HSE06 run on chalcopyrite AgGaSe₂, I_Se, 1 out of 16 (remark: doubtful: it includes the strain energy of another functional's geometry) finished: energy of substitution = 1.8 eV
TM run on L12 Pt3In [Pm-3m], (111) surface, 9.2 Å film finished: E_vac − E_F = 4.9 eV
PET-OMat-S (machine-learned potential) run on (110)-oriented tetragonal MnSn₄Te₅ surface [I4, tetragonal], 20.7 Å thin film (remark: not the ground state) finished: E_surf = 0.2 J m-2
LDA run on TiCu2Al [P2/m], neutral Al-on-Cu antisite (next to 4 Al, 6 Cu and 2 Ti), 36-atom cell finished: density of states N(E) averaged over approximately E_F ± 0.4 eV = 0.812 states/eV per atom